{"compound": "trigonal CdZn7S7Se", "space_group": "P3m1", "method": "DFT-PBEsol", "conduction-band effective mass [mₑ]": 0.15}
{"compound": "monoclinic Li4Co7O16", "space_group": "P21", "method": "PBEsol+SOC", "magnetic moment per atom [μB per atom]": 0.41}
{"compound": "LaCuGe", "space_group": "P-6m2", "system": "-0.75% biaxial strain in the (0001) plane", "method": "DFT-HSE06", "remark": "without LO-TO splitting", "top zone-centre optical mode [cm^-1]": 218}
{"compound": "CaVCrB6", "space_group": "Imm2", "system": "+1.6% biaxial strain in the (001) plane, other dimensions held", "method": "DFT-HSE06", "theoretical Eg [eV]": 0.00}